Calculated properties

Task: estimate the PBEsol result for a neutral Ga interstitial in In2GaN3 in P3m1 (36-atom cell, from the pure elements) (remark: doubtful: it includes the strain energy of another functional's geometry).
Answer: formation energy 2.95 eV

Q: What does PET-MAD-S 1.6 (machine-learned potential) give for a neutral As monovacancy (site 3 of 3) in In₃Ga₃PAs₅ in R3, No. 146 (vs. pure elements, 24 atoms/cell)?
A: The formation energy is 3.28 eV.

Task: estimate the r2SCAN+rVV10 result for the neutral Cu interstitial in HfPtSe₄ in P3̄m1, No. 164 (vs. pure elements, 24 atoms/cell) (remark: doubtful: it includes the strain energy of another functional's geometry).
Answer: formation energy 0.67 eV

Task: estimate the PET-OMat-S (machine-learned potential) result for a neutral S vacancy (next to 2 Mo and 1 W) in a sheet of W2MoS6 (27-atom cell, from the pure elements).
Answer: formation energy 2.93 eV

Task: estimate the r2SCAN result for a neutral Y monovacancy in LaYO₃ in P3m1, No. 156 (vs. pure elements, 30 atoms/cell).
Answer: formation energy 13.94 eV

Q: What does SevenNet-l3i5 (machine-learned potential) give for the neutral O interstitial in TaNbC in P3m1, No. 156 (vs. pure elements, 27 atoms/cell)?
A: The formation energy is -2.59 eV.

Q: What does r2SCAN+rVV10 give for a neutral S vacancy in CuBiSCl2 in Cmcm (30-atom cell, from the pure elements) (remark: doubtful: it includes the strain energy of another functional's geometry)?
A: The formation energy is 2.88 eV.

Task: estimate the TPSS result for the neutral He interstitial in K₂ZrO₃ in Pnma, No. 62 (vs. pure elements, 24 atoms/cell) (remark: doubtful: it includes the strain energy of another functional's geometry).
Answer: formation energy 0.74 eV